{"compound": "Σ11 (113)[1-10] symmetric tilt grain boundary in fcc Ir", "system": "pulled along its normal at 0 K with the lateral lattice held, 22-site bicrystal 2.7 Å across at its narrowest with boundaries 13 Å apart, 450 eV cutoff, strain counted from the clean bicrystal's length", "method": "r2SCAN", "distance between the Ir-Ir neighbours that the load stretches most (at the highest stress) [Å]": 2.87, "radius of the largest void, to the nearest nucleus (at the highest stress) [Å]": 2.1, "largest lateral slip between neighbouring atoms (at the highest stress) [Å]": 0.1}